DFT results

- B2 FeCo: EAM (force field) (remark: without LO-TO splitting) top zone-centre optical mode 289 cm-1
- W4SeS7 [Cm], -1% biaxial strain in the (100) plane: optB88-vdW direction-averaged hole mass m_h (harmonic mean) 0.738 m_e